Calculated properties

Q: What does PBEsol give for ScTe in Fm-3m?
A: The mean density of states in a window of roughly ±0.2 eV centred on EF is 0.714 states/eV per atom and the ⟨vF⟩ is 5.872 10⁵ m/s.

Q: What does r²SCAN give for CoPt2PdSi4 in Pm?
A: The mean density of states in a window of roughly ±0.2 eV centred on EF is 0.279 states/eV per atom.

Q: What does PBEsol give for TaMoN2 in Pmm2, no. 25 (lattice fixed to that of TaNbN2)?
A: The mean density of states in a window of roughly ±0.2 eV centred on EF is 0.412 states/eV per atom and the ⟨vF⟩ is 4.167 10⁵ m/s.

Task: estimate the PBE result for CoNiGeSi in Pmc2_1, no. 26 (uniaxial strain ε = -3% along [001]).
Answer: mean density of states in a window of roughly ±0.2 eV centred on EF 0.292 states/eV per atom

Q: What does r²SCAN give for Ga in Cmce, no. 64?
A: The mean density of states in a window of roughly ±0.2 eV centred on EF is 0.159 states/eV per atom and the ⟨vF⟩ is 8.291 10⁵ m/s.

Task: estimate the r2SCAN+rVV10 result for 1T-PdTe2.
Answer: mean density of states in a window of roughly ±0.2 eV centred on EF 0.463 states/eV per atom and ⟨vF⟩ 6.753 10⁵ m/s

Task: estimate the PBEsol result for CrH2 in Fm-3m, no. 225 (remark: not the ground state).
Answer: mean density of states in a window of roughly ±0.2 eV centred on EF 0.653 states/eV per atom, ⟨vF⟩ 3.300 10⁵ m/s and max. atomic spin moment ms 0.001 Bohr magnetons

Task: estimate the WC result for AuBSe2 in P3m1, no. 156 (ε_biax = -4.5% in the (0001) plane, all other strains zero).
Answer: mean density of states in a window of roughly ±0.2 eV centred on EF 0.211 states/eV per atom

Task: estimate the PBE result for Mo2Co in Fm-3m, no. 225.
Answer: mean density of states in a window of roughly ±0.2 eV centred on EF 1.240 states/eV per atom and ⟨vF⟩ 3.427 10⁵ m/s

Task: estimate the r2SCAN+rVV10 result for an ultrathin sheet of TaMoTe4 (+1% in-plane biaxial strain).
Answer: mean density of states in a window of roughly ±0.2 eV centred on EF 0.649 states/eV per atom

Task: estimate the PBEsol result for Mg2PdZn in P4/mmm, no. 123 (uniaxial strain ε = -1% along [110]).
Answer: mean density of states in a window of roughly ±0.2 eV centred on EF 0.304 states/eV per atom, E_strain 0.757 meV atom⁻¹ and σ (uniaxial, tension positive) -1.272 GPa

Q: What does PBE+D3(BJ) give for ZrSeTe in P-6m2, no. 187 (lattice fixed to that of MoSeTe)?
A: The mean density of states in a window of roughly ±0.2 eV centred on EF is 0.770 states/eV per atom, the elastic tensor component C11 is 61.35 GPa, the elastic tensor component C12 is 92.97 GPa, the elastic tensor component C13 is 62.69 GPa, the elastic tensor component C33 is 141.0 GPa and the elastic tensor component C44 is 23.05 GPa.